Relaxed structures from a DFT study of these cases:
- MoCl5 adsorbed on a full inhibitor layer of butanethiol (bound by BuSH → C4H9S* + H*; 4.4 per nm²) on bare NiSi(010), in the setting Pnma, whose b is the shortest axis
- the reaction [C4H9S]* + MoCl5 → Cl* + [C4H9S]MoCl4 at a full inhibitor layer of butanethiol (bound by BuSH → C4H9S* + H*; 4.4 per nm²) on bare NiSi(010), in the setting Pnma, whose b is the shortest axis
- the reaction MoCl5 → MoCl4* + Cl* at a full inhibitor layer of butanethiol (bound by BuSH → C4H9S* + H*; 4.4 per nm²) on bare NiSi(010), in the setting Pnma, whose b is the shortest axis
- MoCl5 adsorbed on a full inhibitor layer of butanethiol (bound by BuSH → C4H9S* + H*; 4.4 per nm²), less one molecule per cell, on bare NiSi(010), in the setting Pnma, whose b is the shortest axis
- the reaction MoCl5 → MoCl4* + Cl* at a full inhibitor layer of butanethiol (bound by BuSH → C4H9S* + H*; 4.4 per nm²), less one molecule per cell, on bare NiSi(010), in the setting Pnma, whose b is the shortest axis

They can include metastable forms and reference structures, such as a clean host or a free molecule. Learned potentials proposed many of the starting structures, and made any amorphous part.

A slab (C20Cl5H50MoNi40S5Si40, net moment 1.8 μB), relaxed in r2SCAN+rVV10 with the first 32 atoms held:
161
Lattice="10.1792 0 0 0 11.0949 0 0 0 30" pbc="T T F"
Si 4.181 0.468 6
Si 9.271 0.468 6
Si 1.636 2.305 6
Si 6.726 2.305 6
Ni 5.048 3.819 6
Ni 10.138 3.819 6
Ni 2.503 4.502 6
Ni 7.593 4.502 6
Si 4.181 6.016 6
Si 9.271 6.016 6
Si 1.636 7.853 6
Si 6.726 7.853 6
Ni 5.048 9.367 6
Ni 10.138 9.367 6
Ni 2.503 10.049 6
Ni 7.593 10.049 6
Ni 2.586 1.045 7.674
Ni 7.676 1.045 7.674
Ni 0.041 1.728 7.674
Ni 5.131 1.728 7.674
Si 3.453 3.242 7.674
Si 8.543 3.242 7.674
Si 0.908 5.079 7.674
Si 5.998 5.079 7.674
Ni 2.586 6.593 7.674
Ni 7.676 6.593 7.674
Ni 0.041 7.276 7.674
Ni 5.131 7.276 7.674
Si 3.453 8.79 7.674
Si 8.543 8.79 7.674
Si 0.908 10.626 7.674
Si 5.998 10.626 7.674
Si 4.189 0.483 9.331
Si 9.291 0.476 9.328
Si 1.65 2.316 9.336
Si 6.693 2.346 9.292
Si 4.184 5.991 9.311
Si 9.263 5.998 9.319
Si 1.635 7.863 9.313
Si 6.723 7.875 9.308
Ni 5.027 9.375 9.346
Ni 2.511 10.053 9.335
Ni 5.013 3.813 9.367
Ni 10.136 3.818 9.361
Ni 2.496 4.489 9.394
Ni 7.579 4.5 9.384
Ni 10.123 9.374 9.353
Ni 7.576 10.044 9.355
Ni 7.64 1.037 10.86
Si 0.966 10.687 10.938
Ni 2.633 1.074 11.016
Si 8.577 3.201 11.048
Si 0.876 5.143 11.032
Si 5.961 5.117 11.034
Ni 2.606 6.585 10.961
Ni 7.661 6.599 10.973
Ni 0.02 7.281 10.969
Ni 5.161 7.251 10.963
Si 3.432 8.729 10.998
Si 8.507 8.749 11.024
Si 5.904 10.642 11.041
Ni 5.111 1.716 11.061
Ni 0.103 1.754 11.076
Si 3.476 3.251 11.134
Si 9.218 0.4 12.452
Si 6.727 2.363 12.515
Ni 10.115 9.424 12.476
Ni 7.5 10.077 12.479
Ni 10.144 3.877 12.628
Ni 2.443 4.545 12.622
Ni 7.549 4.456 12.555
Si 9.168 6.005 12.643
Si 1.548 7.818 12.565
Si 6.747 7.951 12.637
Ni 4.952 9.301 12.582
Ni 2.406 9.969 12.553
Si 4.107 0.351 12.713
Si 1.668 2.364 12.679
Ni 5.07 3.916 12.726
Si 4.1 6.042 12.67
H 1.539 7.182 13.895
H 7.052 7.317 13.944
S 7.636 0.708 13.967
H 1.916 1.75 14.001
H 9.287 6.704 13.952
H 4.279 0.999 14.051
S 4.228 7.759 14.152
S 1.026 10.312 14.261
S 1.114 4.653 14.418
S 6.342 4.787 14.388
H 1.347 8.206 15.442
H 2.528 3.013 15.54
H 7.689 3.164 15.55
H 9.062 0.073 15.719
C 8.014 0.376 15.744
H 0.325 1.93 15.723
H 5.525 2.017 15.705
H 5.921 7.045 15.727
C 1.097 9.225 15.738
H 7.233 9.474 15.729
C 1.657 3.605 15.826
C 6.807 3.746 15.82
C 4.888 7.39 15.81
H 4.007 5.449 15.973
H 0.079 9.209 16.137
H 6.055 10.708 16.168
H 7.94 1.322 16.277
H 4.731 3.456 16.295
H 4.88 8.363 16.304
C 7.101 10.403 16.299
C 0.558 2.746 16.42
C 5.667 2.891 16.355
H 3.099 9.628 16.43
C 4.004 6.391 16.532
H 2.968 6.748 16.533
H 9.829 3.346 16.55
H 1.978 4.355 16.554
H 7.133 4.475 16.57
C 2.068 9.776 16.773
H 1.93 10.858 16.866
Cl 9.088 6.92 17.485
H 4.691 0.653 17.631
H 10.128 0.292 17.741
H 1.979 1.731 17.673
C 0.992 2.196 17.777
C 5.899 2.457 17.8
C 7.396 10.165 17.779
H 6.892 2.009 17.896
H 8.413 9.782 17.899
H 5.517 5.816 17.96
C 4.476 6.161 17.966
H 6.542 8.191 17.993
H 2.032 8.046 18.07
C 1.818 9.12 18.13
H 3.608 4.188 18.221
H 5.387 9.512 18.209
H 7.364 0.021 18.317
C 4.839 1.495 18.314
C 0.014 1.19 18.36
H 9.196 1.624 18.44
H 3.877 1.996 18.426
H 5.938 3.344 18.437
H 0.751 9.19 18.356
C 6.414 9.194 18.402
H 1.111 3.034 18.471
H 4.478 7.114 18.503
C 3.6 5.165 18.709
H 2.563 5.507 18.753
Cl 8.603 4.158 19.073
H 3.674 9.602 19.17
H 5.11 1.088 19.289
C 2.598 9.743 19.276
H 2.41 10.818 19.338
H 0.308 0.873 19.362
H 6.554 9.13 19.481
H 3.946 5.026 19.735
Mo 8.937 6.419 19.718
H 2.294 9.298 20.225
Cl 9.264 8.665 20.35
Cl 6.931 6.387 20.743
Cl 0.613 5.82 20.839

A slab (C20Cl5H50MoNi40S5Si40, net moment 1.8 μB), relaxed in r2SCAN+rVV10 with the first 32 atoms held:
161
Lattice="10.1792 0 0 0 11.0949 0 0 0 30" pbc="T T F"
Si 4.181 0.468 6
Si 9.271 0.468 6
Si 1.636 2.305 6
Si 6.726 2.305 6
Ni 5.048 3.819 6
Ni 10.138 3.819 6
Ni 2.503 4.502 6
Ni 7.593 4.502 6
Si 4.181 6.016 6
Si 9.271 6.016 6
Si 1.636 7.853 6
Si 6.726 7.853 6
Ni 5.048 9.367 6
Ni 10.138 9.367 6
Ni 2.503 10.049 6
Ni 7.593 10.049 6
Ni 2.586 1.045 7.674
Ni 7.676 1.045 7.674
Ni 0.041 1.728 7.674
Ni 5.131 1.728 7.674
Si 3.453 3.242 7.674
Si 8.543 3.242 7.674
Si 0.908 5.079 7.674
Si 5.998 5.079 7.674
Ni 2.586 6.593 7.674
Ni 7.676 6.593 7.674
Ni 0.041 7.276 7.674
Ni 5.131 7.276 7.674
Si 3.453 8.79 7.674
Si 8.543 8.79 7.674
Si 0.908 10.626 7.674
Si 5.998 10.626 7.674
Si 4.188 0.484 9.332
Si 9.291 0.477 9.329
Si 1.649 2.314 9.337
Si 6.694 2.345 9.293
Si 4.184 5.99 9.311
Si 9.264 5.997 9.319
Si 1.634 7.863 9.313
Si 6.723 7.876 9.306
Ni 5.027 9.375 9.348
Ni 2.512 10.054 9.332
Ni 5.013 3.812 9.367
Ni 10.137 3.817 9.361
Ni 2.496 4.489 9.393
Ni 7.58 4.5 9.384
Ni 10.123 9.375 9.358
Ni 7.576 10.045 9.352
Ni 7.643 1.038 10.863
Si 0.97 10.688 10.937
Ni 2.633 1.074 11.019
Si 8.578 3.201 11.047
Si 0.878 5.142 11.03
Si 5.962 5.118 11.031
Ni 2.607 6.584 10.959
Ni 7.662 6.601 10.972
Ni 0.018 7.28 10.97
Ni 5.161 7.252 10.962
Si 3.43 8.731 10.997
Si 8.503 8.75 11.021
Si 5.907 10.644 11.041
Ni 5.111 1.717 11.062
Ni 0.103 1.752 11.08
Si 3.476 3.253 11.135
Si 9.219 0.402 12.464
Si 6.728 2.362 12.517
Ni 10.114 9.425 12.466
Ni 7.5 10.079 12.481
Ni 10.146 3.876 12.626
Ni 2.444 4.547 12.623
Ni 7.552 4.457 12.551
Si 9.169 6.005 12.642
Si 1.55 7.817 12.561
Si 6.748 7.953 12.637
Ni 4.952 9.3 12.578
Ni 2.405 9.964 12.561
Si 4.108 0.349 12.711
Si 1.67 2.365 12.68
Ni 5.072 3.918 12.723
Si 4.102 6.044 12.67
H 1.558 7.185 13.893
H 7.06 7.314 13.939
S 7.626 0.708 13.972
H 1.928 1.752 14
H 9.285 6.699 13.954
H 4.284 0.993 14.051
S 4.241 7.763 14.154
S 1.007 10.31 14.263
S 1.11 4.653 14.419
S 6.347 4.791 14.381
H 1.067 8.15 15.394
H 2.557 3.036 15.528
H 7.678 3.146 15.528
H 9.032 0.065 15.733
H 0.356 1.913 15.679
H 5.482 2.062 15.725
H 5.953 7.034 15.702
C 0.949 9.186 15.715
C 7.992 0.395 15.755
C 1.669 3.602 15.817
C 6.816 3.752 15.811
C 4.927 7.393 15.801
H 7.161 9.514 15.782
H 3.959 5.49 15.937
H 10.114 9.286 16.113
H 6.014 10.788 16.19
H 7.948 1.35 16.275
H 4.743 3.528 16.321
H 4.939 8.367 16.294
C 7.051 10.458 16.331
C 0.593 2.707 16.399
C 5.661 2.934 16.37
H 2.977 9.29 16.424
H 7.177 4.478 16.548
C 4.039 6.405 16.534
H 9.861 3.289 16.571
H 1.969 4.351 16.556
H 3.025 6.813 16.616
C 1.976 9.573 16.768
H 1.989 10.659 16.899
Cl 8.821 6.966 17.435
H 2.045 1.636 17.56
H 10.14 0.248 17.654
H 4.627 0.738 17.653
C 1.071 2.111 17.721
C 5.901 2.497 17.813
H 5.59 5.651 17.83
C 7.335 10.244 17.818
H 6.883 2.025 17.895
C 4.587 6.085 17.922
H 8.33 9.81 17.946
H 1.587 7.82 17.966
H 6.39 8.324 18.09
C 1.626 8.908 18.097
H 3.547 4.199 18.186
H 7.356 0.113 18.33
C 0.105 1.103 18.319
C 4.824 1.563 18.344
H 5.292 9.704 18.263
H 1.233 2.926 18.434
H 5.972 3.383 18.448
H 0.611 9.202 18.372
H 9.311 1.56 18.503
H 3.885 2.094 18.497
H 4.715 7.013 18.485
C 6.302 9.343 18.467
C 3.676 5.152 18.702
H 2.686 5.594 18.834
Cl 8.663 4.133 18.98
H 3.564 8.839 19.081
C 2.568 9.258 19.236
H 0.468 0.714 19.272
H 5.115 1.131 19.303
H 2.675 10.341 19.343
H 6.438 9.303 19.547
H 4.08 4.942 19.694
Mo 8.857 6.404 19.658
H 2.184 8.864 20.178
Cl 9.103 8.64 20.355
Cl 0.618 5.889 20.682
Cl 6.889 6.243 20.737

A slab (C20Cl5H50MoNi40S5Si40, net moment 2.5 μB), relaxed in r2SCAN+rVV10 with the first 32 atoms held:
161
Lattice="10.1792 0 0 0 11.0949 0 0 0 30" pbc="T T F"
Si 4.181 0.468 6
Si 9.271 0.468 6
Si 1.636 2.305 6
Si 6.726 2.305 6
Ni 5.048 3.819 6
Ni 10.138 3.819 6
Ni 2.503 4.502 6
Ni 7.593 4.502 6
Si 4.181 6.016 6
Si 9.271 6.016 6
Si 1.636 7.853 6
Si 6.726 7.853 6
Ni 5.048 9.367 6
Ni 10.138 9.367 6
Ni 2.503 10.049 6
Ni 7.593 10.049 6
Ni 2.586 1.045 7.674
Ni 7.676 1.045 7.674
Ni 0.041 1.728 7.674
Ni 5.131 1.728 7.674
Si 3.453 3.242 7.674
Si 8.543 3.242 7.674
Si 0.908 5.079 7.674
Si 5.998 5.079 7.674
Ni 2.586 6.593 7.674
Ni 7.676 6.593 7.674
Ni 0.041 7.276 7.674
Ni 5.131 7.276 7.674
Si 3.453 8.79 7.674
Si 8.543 8.79 7.674
Si 0.908 10.626 7.674
Si 5.998 10.626 7.674
Si 4.206 0.44 9.302
Si 9.284 0.427 9.296
Si 1.654 2.364 9.274
Si 6.703 2.362 9.282
Ni 10.114 3.833 9.317
Si 4.176 6.016 9.329
Si 1.611 7.841 9.345
Si 6.747 7.853 9.341
Ni 2.493 10.033 9.339
Ni 5.022 3.837 9.374
Ni 2.499 4.513 9.374
Ni 7.573 4.531 9.363
Si 9.264 6.035 9.355
Ni 10.117 9.35 9.374
Ni 5.034 9.355 9.351
Ni 7.584 10.022 9.395
Ni 2.624 1.046 10.873
Ni 7.666 1.055 10.861
Ni 0.079 1.769 10.901
Ni 5.132 1.723 11.004
Si 8.512 3.216 11.007
Si 0.885 5.066 10.997
Ni 2.566 6.59 11.012
Ni 7.693 6.608 11.039
Ni 5.154 7.271 10.969
Si 5.919 10.647 11.025
Si 0.935 10.673 11.004
Si 3.485 3.253 11.088
Si 6.007 5.13 11.057
Ni 0.003 7.207 11.134
Si 3.417 8.762 11.051
Si 8.593 8.788 11.124
Si 9.226 0.522 12.484
Si 1.724 2.294 12.507
Ni 7.533 10.158 12.531
Si 6.688 2.234 12.589
Ni 10.113 3.74 12.596
Ni 7.555 4.385 12.637
Ni 2.402 4.476 12.63
Si 4.097 5.987 12.644
Si 1.56 7.93 12.594
Si 6.738 7.996 12.635
Ni 4.953 9.363 12.623
Ni 2.406 10.039 12.609
Si 4.049 0.469 12.656
Ni 5.069 3.887 12.672
Ni 10.114 9.57 12.68
Si 9.19 6.009 12.886
H 1.833 1.669 13.837
H 4.02 1.283 13.894
H 7.03 7.345 13.932
H 1.726 7.379 13.944
S 6.644 0.4 14.051
Cl 9.433 1.94 14.123
S 0.819 5.113 14.131
H 8.895 6.798 14.123
S 4.341 7.685 14.133
S 6.275 4.632 14.454
S 1.287 10.364 14.634
H 9.169 4.352 15.448
H 5.734 2.546 15.516
H 7.491 2.851 15.53
H 0.737 8.192 15.578
H 6.824 9.256 15.623
C 6.51 3.293 15.694
C 0.05 4.478 15.678
H 5.982 6.929 15.731
H 8.54 9.606 15.697
C 7.298 0.266 15.752
C 4.98 7.349 15.815
H 2.453 8.604 15.776
H 8.198 0.861 15.872
Cl 3.03 2.926 15.879
H 0.495 3.505 15.863
C 1.436 8.983 15.854
C 7.564 9.907 16.097
H 4.059 5.446 16.222
H 5.027 8.35 16.248
Cl 4.191 10.692 16.235
H 6.504 0.663 16.379
H 3.027 6.82 16.54
Mo 2.232 0.876 16.642
C 4.056 6.462 16.625
H 9.787 6.282 16.752
C 0.24 5.395 16.872
H 1.278 5.732 16.919
C 6.389 3.83 17.106
H 5.386 4.229 17.247
Cl 0.018 1.436 17.265
H 7.096 4.658 17.252
C 1.137 9.469 17.259
H 0.129 9.873 17.333
H 7.231 7.578 17.563
C 7.503 9.731 17.613
H 1.832 10.269 17.606
H 8.901 8.087 17.778
H 6.491 9.98 17.949
H 5.885 1.955 18.025
H 7.616 2.29 17.993
H 9.153 4.047 17.969
C 7.869 8.322 18.046
C 4.463 6.462 18.1
H 0.827 7.533 18.122
H 8.172 10.457 18.089
C 6.633 2.745 18.154
C 10.06 4.63 18.153
H 5.505 6.143 18.196
H 0.664 3.891 18.339
H 2.451 8.162 18.325
C 1.394 8.436 18.349
H 4.433 7.49 18.479
H 3.577 4.53 18.572
Cl 2.989 1.316 18.809
C 3.568 5.56 18.938
H 2.533 5.903 18.906
H 7.768 8.197 19.125
H 9.05 6.214 19.252
C 9.849 5.484 19.394
C 6.539 3.294 19.57
H 7.236 4.124 19.719
H 0.57 6.027 19.683
C 1.024 8.969 19.725
H 5.532 3.657 19.779
H 10.138 9.202 19.781
H 1.578 9.883 19.949
H 3.881 5.55 19.984
H 9.574 4.849 20.239
H 6.774 2.524 20.307
H 1.25 8.238 20.503

A slab (C20H50Ni40S5Si40), relaxed in r2SCAN+rVV10 with the first 32 atoms held:
155
Lattice="10.1792 0 0 0 11.0949 0 0 0 27.5" pbc="T T F"
Si 4.181 0.468 6
Si 9.271 0.468 6
Si 1.636 2.305 6
Si 6.726 2.305 6
Ni 5.048 3.819 6
Ni 10.138 3.819 6
Ni 2.503 4.502 6
Ni 7.593 4.502 6
Si 4.181 6.016 6
Si 9.271 6.016 6
Si 1.636 7.853 6
Si 6.726 7.853 6
Ni 5.048 9.367 6
Ni 10.138 9.367 6
Ni 2.503 10.049 6
Ni 7.593 10.049 6
Ni 2.586 1.045 7.674
Ni 7.676 1.045 7.674
Ni 0.041 1.728 7.674
Ni 5.131 1.728 7.674
Si 3.453 3.242 7.674
Si 8.543 3.242 7.674
Si 0.908 5.079 7.674
Si 5.998 5.079 7.674
Ni 2.586 6.593 7.674
Ni 7.676 6.593 7.674
Ni 0.041 7.276 7.674
Ni 5.131 7.276 7.674
Si 3.453 8.79 7.674
Si 8.543 8.79 7.674
Si 0.908 10.626 7.674
Si 5.998 10.626 7.674
Si 4.189 0.474 9.322
Si 9.29 0.474 9.328
Si 1.647 2.327 9.33
Si 6.695 2.352 9.293
Si 4.18 5.994 9.315
Si 9.27 6.003 9.323
Si 1.635 7.855 9.32
Si 6.725 7.872 9.31
Ni 5.028 9.369 9.343
Ni 10.124 9.37 9.344
Ni 2.509 10.048 9.343
Ni 5.011 3.815 9.365
Ni 10.133 3.823 9.361
Ni 2.494 4.496 9.392
Ni 7.582 4.505 9.375
Ni 7.578 10.041 9.362
Ni 7.639 1.04 10.866
Si 0.953 10.69 10.934
Ni 2.63 1.079 10.991
Ni 5.103 1.718 11.045
Si 0.88 5.133 11.045
Si 5.967 5.107 11.04
Ni 2.6 6.585 10.987
Ni 7.667 6.591 10.971
Ni 5.157 7.249 10.966
Ni 0.032 7.279 10.987
Si 3.435 8.727 11.004
Si 8.527 8.745 11.029
Si 5.901 10.641 11.036
Ni 0.092 1.761 11.074
Si 8.581 3.228 11.059
Si 3.487 3.274 11.142
Si 9.203 0.4 12.448
Si 6.715 2.371 12.479
Ni 10.12 9.437 12.501
Ni 2.407 9.993 12.528
Ni 7.496 10.064 12.471
Si 1.679 2.373 12.641
Ni 7.541 4.453 12.583
Si 9.164 6.002 12.65
Si 1.552 7.833 12.592
Si 6.741 7.935 12.613
Ni 4.955 9.305 12.586
Si 4.11 0.358 12.697
Ni 10.144 3.886 12.655
Ni 2.443 4.546 12.651
Si 4.108 6.041 12.673
Ni 5.072 3.942 12.758
H 1.963 1.741 13.944
H 1.537 7.242 13.948
H 7.018 7.285 13.921
S 7.589 0.669 13.97
H 4.286 1.008 14.041
H 9.285 6.716 13.956
S 4.24 7.778 14.17
S 1.054 10.347 14.276
S 1.112 4.621 14.479
S 6.36 4.705 14.492
H 7.215 9.335 15.38
H 7.952 3.178 15.47
H 8.938 9.572 15.511
H 1.101 2.452 15.591
H 6.285 2.567 15.598
H 2.485 8.923 15.575
C 6.919 3.447 15.708
H 5.969 7.103 15.714
C 1.48 9.317 15.735
C 7.789 0.266 15.781
H 2.638 3.295 15.814
C 1.551 3.422 15.808
C 4.969 7.524 15.822
H 0.796 8.468 15.796
C 7.982 9.868 15.952
H 6.864 0.608 16.25
H 8.627 0.854 16.162
H 5.05 8.545 16.212
H 4.095 5.64 16.351
C 4.102 6.669 16.729
H 3.064 7.018 16.698
H 2.054 11.071 16.831
H 7.764 7.328 16.958
C 1.415 10.192 16.975
C 1.043 3.948 17.141
C 6.808 4.003 17.115
H 10.147 4.157 17.062
H 0.395 10.576 17.099
H 7.405 4.921 17.19
H 5.768 4.29 17.303
H 9.397 7.859 17.317
H 1.523 4.905 17.374
C 7.919 9.442 17.419
C 8.35 7.991 17.598
H 6.898 9.581 17.793
H 0.787 2.002 18.015
H 8.305 2.742 18.021
H 8.556 10.094 18.027
H 6.679 2.09 18.1
H 2.88 9.133 18.133
C 7.256 3.018 18.19
H 5.656 6.37 18.194
C 4.617 6.71 18.166
C 1.839 9.455 18.241
H 2.359 2.708 18.311
C 1.289 2.945 18.264
H 1.246 8.54 18.349
H 4.632 7.751 18.511
H 8.233 7.659 18.631
H 3.734 4.83 18.788
C 3.768 5.874 19.111
H 2.739 6.242 19.134
H 2.281 0.137 19.402
C 1.692 10.316 19.489
C 0.809 3.439 19.622
C 7.084 3.59 19.591
H 9.924 3.685 19.592
H 0.649 10.609 19.638
H 7.634 4.529 19.7
H 6.032 3.802 19.797
H 1.347 4.339 19.927
H 4.156 5.897 20.132
H 0.954 2.683 20.397
H 7.446 2.902 20.357
H 2.021 9.787 20.385

A slab (C20Cl5H50MoNi40S5Si40, net moment 2 μB), relaxed in r2SCAN+rVV10 with the first 32 atoms held:
161
Lattice="10.1792 0 0 0 11.0949 0 0 0 30" pbc="T T F"
Si 4.181 0.468 6
Si 9.271 0.468 6
Si 1.636 2.305 6
Si 6.726 2.305 6
Ni 5.048 3.819 6
Ni 10.138 3.819 6
Ni 2.503 4.502 6
Ni 7.593 4.502 6
Si 4.181 6.016 6
Si 9.271 6.016 6
Si 1.636 7.853 6
Si 6.726 7.853 6
Ni 5.048 9.367 6
Ni 10.138 9.367 6
Ni 2.503 10.049 6
Ni 7.593 10.049 6
Ni 2.586 1.045 7.674
Ni 7.676 1.045 7.674
Ni 0.041 1.728 7.674
Ni 5.131 1.728 7.674
Si 3.453 3.242 7.674
Si 8.543 3.242 7.674
Si 0.908 5.079 7.674
Si 5.998 5.079 7.674
Ni 2.586 6.593 7.674
Ni 7.676 6.593 7.674
Ni 0.041 7.276 7.674
Ni 5.131 7.276 7.674
Si 3.453 8.79 7.674
Si 8.543 8.79 7.674
Si 0.908 10.626 7.674
Si 5.998 10.626 7.674
Si 4.179 0.485 9.332
Si 9.29 0.477 9.334
Si 1.634 2.321 9.34
Si 6.693 2.337 9.303
Si 4.159 5.985 9.304
Si 9.294 6.004 9.336
Si 1.623 7.832 9.328
Si 6.738 7.88 9.307
Ni 2.501 10.05 9.322
Ni 5.011 3.814 9.371
Ni 10.143 3.825 9.377
Ni 2.481 4.491 9.383
Ni 7.594 4.511 9.361
Ni 5.028 9.383 9.36
Ni 10.125 9.364 9.366
Ni 7.58 10.051 9.351
Ni 7.662 1.045 10.9
Ni 5.153 7.266 10.921
Si 0.967 10.682 10.939
Ni 2.613 1.101 11.006
Ni 5.084 1.748 11.045
Si 8.587 3.2 10.994
Si 5.973 5.139 10.993
Ni 2.594 6.559 11.006
Ni 7.688 6.594 10.982
Ni 0.022 7.258 11.031
Si 3.39 8.722 10.98
Si 8.511 8.766 11.031
Si 5.927 10.675 11.04
Ni 0.087 1.729 11.114
Si 0.919 5.061 11.137
Si 3.454 3.313 11.157
Si 6.708 2.334 12.51
Ni 7.587 4.445 12.549
Ni 4.916 9.317 12.518
Ni 10.117 9.417 12.485
Ni 7.503 10.085 12.508
Si 9.216 0.409 12.556
Si 1.562 7.797 12.602
Si 6.701 7.979 12.573
Ni 2.389 9.963 12.57
Si 4.098 0.357 12.668
Si 1.666 2.42 12.657
Ni 5.112 3.928 12.67
Si 9.216 6.016 12.665
Si 4.164 6.084 12.659
Ni 10.061 3.856 12.767
Ni 2.484 4.563 12.791
H 8.563 3.64 13.398
H 1.949 1.767 13.941
H 6.915 7.308 13.86
H 4.321 0.957 14.016
H 1.609 7.196 13.95
S 7.618 0.726 14.094
S 4.207 7.873 14.138
S 0.965 10.45 14.231
S 6.295 4.963 14.332
Cl 9.247 6.742 14.625
H 4.416 2.996 14.807
Cl 10.067 3.221 15.119
S 2.681 4.607 15.109
H 1.301 8.424 15.511
H 2.629 1.481 15.552
H 6 7.227 15.626
C 3.823 3.282 15.679
H 7.959 3.917 15.668
C 5.145 7.9 15.7
H 5.519 8.928 15.718
C 0.809 9.377 15.715
H 9.242 0.684 15.819
C 6.893 4.076 15.816
H 9.923 9.177 15.843
C 8.153 0.728 15.882
H 6.399 3.106 15.871
H 5.251 1.377 16.332
H 7.897 1.716 16.261
C 3.205 2.033 16.293
H 4.469 3.76 16.412
H 7.885 9.734 16.376
H 4.112 0.112 16.701
H 3.314 8.095 16.821
H 2.471 10.182 16.802
H 6.497 10.743 16.762
C 7.589 10.72 16.755
C 4.33 1.167 16.888
C 4.288 7.608 16.918
C 1.391 10.068 16.933
Mo 1.282 4.142 16.965
H 7.204 5.832 17.003
H 4.085 6.538 16.996
H 0.985 11.082 17.027
H 2.518 2.243 17.129
C 6.672 4.878 17.086
H 5.612 5.114 17.233
Cl 0.029 5.953 17.52
H 6.052 7.798 18.126
H 5.041 9.224 18.092
H 9.225 11.015 18.109
Cl 0.261 2.472 18.239
H 8.281 3.979 18.178
C 5.008 8.129 18.158
H 1.592 8.301 18.153
C 1.111 9.281 18.211
C 8.137 10.942 18.171
H 6.771 3.107 18.305
C 7.205 4.114 18.294
H 0.04 9.07 18.276
C 4.541 1.399 18.377
H 7.807 0.829 18.524
H 4.738 2.45 18.592
Cl 2.868 4.65 18.597
H 5.377 0.809 18.759
H 8.016 8.873 18.83
H 3.645 1.125 18.937
C 7.761 9.875 19.186
H 6.694 9.884 19.41
H 2.646 10.208 19.428
C 4.392 7.709 19.483
H 3.331 7.955 19.53
C 1.569 10.026 19.456
H 1.073 10.996 19.541
C 6.91 4.813 19.611
H 7.296 5.836 19.604
H 4.48 6.635 19.63
H 5.835 4.859 19.799
H 8.298 10.04 20.122
H 4.892 8.206 20.318
H 7.376 4.289 20.447
H 1.356 9.453 20.36
